Computed values

At the HISS level, CuRh₅ in C2/m, monoclinic shows a near-Fermi-level density of states (DOS, window half-width ≈ 0.2 eV) of 0.803 states/eV per atom. At the HSE06 level, GaV₃C in Cmcm, orthorhombic shows a near-Fermi-level density of states (DOS, window half-width ≈ 0.2 eV) of 0.385 states/eV per atom. According to PBEsol, Nb8Ru in I4/mmm has a near-Fermi-level density of states (DOS, window half-width ≈ 0.2 eV) of 0.875 states/eV per atom, a polycrystalline shear modulus in the Voigt-Reuss-Hill approximation of 58.63 GPa, a Hill Young's modulus EH of 160.3 GPa, an elastic modulus C11 of 308.3 GPa, an elastic modulus C12 of 141.3 GPa and an elastic modulus C13 of 149.7 GPa. According to PBEsol+SOC, NiPt₂Fe in I4̄m2, tetragonal has a near-Fermi-level density of states (DOS, window half-width ≈ 0.2 eV) of 1.058 states/eV per atom, a highest spin magnetic moment among all atomic sites of 3.004 Bohr magnetons and a maximum magnitude of the site-projected orbital moment of 0.086 Bohr magnetons. At the HSE06 level, the SnFe₃(101̄0) surface in P6₃/mmc, hexagonal (film 4.6 angstroms in thickness) shows a near-Fermi-level density of states (DOS, window half-width ≈ 0.2 eV) of 0.323 states/eV per atom, a spin polarisation of the electronic states near the Fermi level of -24.59 % and a highest spin magnetic moment among all atomic sites of 3.031 Bohr magnetons. According to SCAN+rVV10, Zn₅Pd₂Ir in I4/mmm, tetragonal has a near-Fermi-level density of states (DOS, window half-width ≈ 0.2 eV) of 0.253 states/eV per atom. According to HSEsol, Ru₅Nb₃Ti₂ in C2/m, monoclinic has a near-Fermi-level density of states (DOS, window half-width ≈ 0.2 eV) of 0.468 states/eV per atom. At the HSE06 level, AuPd₂La in Pmma, orthorhombic shows a near-Fermi-level density of states (DOS, window half-width ≈ 0.2 eV) of 0.243 states/eV per atom.